At the r2SCAN level, He at an interstitial site in Cu4Si4ThU (space group P4/mmm) shows an E_b of one added He atom of -2.94 eV, a V(host + one He atom) − V(host) of 7.2 Å³ and a change in the cell's net magnetic moment due to a single helium interstitial of 0.00 Bohr magnetons.
According to HSE06, AlCuSTe (space group Cc) has a total magnetic moment per atom of 0.00 μ_B/atom.
According to derived from HSE06, and from the study of a defect (r2SCAN, against HSE06's band edges), H at an interstitial site in zircon-type scandium orthophosphate (space group I41/amd) has an E_form(H⁺) at the H donor level of 3.11 eV.
According to r2SCAN, Bi2Sn3Se6 (space group R-3m) has a high-frequency dielectric constant ε_∞ (r2SCAN) of 24.36.
At the r2SCAN+rVV10 level, the (31-3) face of Au5Mn2Pd5 (space group C2/m) shows a surface formation energy of 1.57 J/m2.
According to r2SCAN, HfN2Zr3 (space group P-3m1) has a rigidity modulus of 80 GPa and an E of 206 GPa.
According to r2SCAN, Ca3Ge4Ni4 (space group Immm) has a ΔE_f of -0.55 eV per atom.
According to r2SCAN+rVV10, Cd3In2Se6 (space group R3) has a crystal density of 5.46 g/cm³, a formation energy with respect to competing phases of 21 meV per atom and a cohesive energy per atom of 3.01 eV per atom.
According to r2SCAN+rVV10, La3Pd2Cu9 (space group Immm) has a surface energy of the most stable facet and termination of 1.09 J/m2 and a work function Φ for the most stable facet and termination of 2.54 eV.
According to the study of adsorption in HSE06 (starting from r2SCAN's structures), the (110) face of Hg2P4SiSn (space group I-4) has a HSE06 adsorption energy of CO of -0.77 eV.
At the r2SCAN level, a dilute V solute in Ti35V (space group P-6m2) shows a dopant solution energy of 0.46 eV, a dopant solution energy at the solubility limit of 0.46 eV, a ΔV per solute atom of -2.2 Å³ and a solute-vacancy binding energy of 0.16 eV.
According to r2SCAN, La36O72SW5 (space group P-1) has a total magnetic moment per atom of 0.00 μ_B/atom.
At the r2SCAN level, the (210) surface of TiCoSi (space group Pnma) shows a NH3 adsorption energy ΔE_ads in the molecular state from r2SCAN of -1.28 eV.
According to r2SCAN+rVV10, Y5SiS4 (space group I4/m) has a ΔE_f of -2.08 eV per atom.
According to r2SCAN, the (001) face of Fe5GaNi6 (space group Immm) has a surface formation energy of 2.27 J/m2.
According to r2SCAN, double perovskite strontium yttrium ruthenate has a rigidity modulus of 72 GPa and an E of 186 GPa.
According to r2SCAN, the (10-11) surface of Ti13Co8Al9 (space group R3m) (remark: on the first side of (10−11), N next to Ti, H to Co and Ti) has a dissociation barrier of adsorbed NH3 (r2SCAN) of 0.57 eV, a dissociative chemisorption energy of NH3 with fragments on neighbouring sites at the r²SCAN level of -2.10 eV and a r2SCAN saddle-point energy for NH3 dissociation of -0.759 eV.
According to r2SCAN, N at an interstitial site in Pt2Te (space group P63/mmc) (remark: sensitive to the k-mesh) has an E_b of one added N atom of -2.74 eV.
According to r2SCAN+U, gamma-dicalcium germanate has a calculated E_gap of 4.32 eV.
At the RPBE level, the (0001) face of Ni2In-type GeMnNi shows a H adsorption energy (RPBE) of 0.09 eV, a N adsorption energy (RPBE) of 0.06 eV and a hydrogen adsorption energy minus nitrogen adsorption energy calculated with the RPBE functional of 0.03 eV.
At the r2SCAN+rVV10 level, CaI2 (space group P-3m1) shows a crystal density of 4.03 g/cm³, a formation energy with respect to competing phases of -705 meV per atom and a cohesive energy per atom of 3.54 eV per atom. Measurements on CaI2 (P-3m1) find a density of 3.956 g/cm³ and a cohesive energy of 221.3 kcal/mol.
At the r2SCAN level, the (100) face of kesterite CZGS (space group I-4) (remark: on (100), nearest to Cu and S) shows a dissociation barrier of adsorbed H2 (r2SCAN) of 0.44 eV, a DFT-r2SCAN reaction barrier for H2 dissociation starting from the free molecule and clean surface of 0.207 eV and a r2SCAN saddle-point energy for H2 dissociation of 0.21 eV.
At the r2SCAN level, HN5Sc6 (space group C2/m) shows a crystal density of 4.11 g/cm³, a formation energy with respect to competing phases of 3 meV per atom, a cohesive energy per atom of 6.12 eV per atom and a DOS(E_F) of 0.23 per eV per atom.
According to r2SCAN, the (100) face of Eu3HgO (space group Pm-3m) (remark: on the Eu2O side of (100), next to Eu) has a dissociation barrier of adsorbed NH3 (r2SCAN) of 0.83 eV, a DFT-r2SCAN reaction barrier for NH3 dissociation starting from the free molecule and clean surface of 0.28 eV, a dissociative chemisorption energy of NH3 with fragments on neighbouring sites at the r²SCAN level of -1.67 eV and a r2SCAN saddle-point energy for NH3 dissociation of 0.277 eV.
According to r2SCAN, GdIr (space group Cmcm) has a rigidity modulus of 35 GPa and an E of 96 GPa.
According to r2SCAN+rVV10, AgGaMg2Te4 (space group I-42m) has a crystal density of 4.81 g/cm³, a formation energy with respect to competing phases of 15 meV per atom and a cohesive energy per atom of 3.13 eV per atom.
At the r2SCAN+rVV10 level, BaNbO6SrZr (space group F-43m) shows a bulk modulus B_0 of 180 GPa.
At the r2SCAN level, Co2IrSc5 (space group I4/mcm) shows a bulk modulus B_0 of 98 GPa.
At the r2SCAN level, Ba2YMoO6 (space group Fm-3m) shows a ΔE_f of -3.08 eV per atom.
At the r2SCAN+rVV10 level, B4C16N16RhZn (space group C2/m) shows a rigidity modulus of 9 GPa and an E of 23 GPa.
According to r2SCAN, Al5Hf2Zn (space group Pbam) has a ΔE_f of -0.42 eV per atom.
At the r2SCAN+rVV10 level, Pd4Zr3 (space group R-3) shows a total magnetic moment per atom of 0.00 μ_B/atom.